DFT results

r²SCAN+D3(BJ)-ATM predicts that Y3LuO8 (Cm, No. 8) has a theoretical band gap of 4.4 eV.
BLYP predicts that Sn6S3Te2Se (Cm, No. 8) (remark: doubtful: it relaxed to a cell whose proportions differ from the given one's by over 8%) has a theoretical band gap of 0.7 eV.